Computed values

r²SCAN+U gives UPbK₂Cl₈ (space group P2/m, No. 10) a ΔE_f of -1.94 eV atom⁻¹.
DFT-r2SCAN predicts that La₂C₃N₆ (space group R-3c, No. 167) has a ΔE_f of -0.88 eV atom⁻¹. Experiment gives La2C3N6 (phase not stated) a formation enthalpy of -229 kcal/mol (298 K).
DFT-r2SCAN gives Ag₂NbZrGe₄ (space group P4mm, No. 99) a ΔE_f of -0.27 eV atom⁻¹.
r²SCAN+rVV10 gives CsNaAl2Cl8 (space group R-3) a ΔE_f of -2.07 eV atom⁻¹.
DFT-r2SCAN gives Ga₂InLa₈ (space group C2/m, No. 12) a ΔE_f of -0.34 eV atom⁻¹.
r²SCAN+rVV10 predicts that Zn₂CuF₈ (space group P-1, No. 2) has a ΔE_f of -1.94 eV atom⁻¹.
DFT-r2SCAN predicts that Y₈CP₃Se₄ (space group R-3m, No. 166) has a ΔE_f of -1.88 eV atom⁻¹.
r²SCAN+rVV10 predicts that V₂NiTe₆ (space group C2/m, No. 12) has a ΔE_f of -0.27 eV atom⁻¹.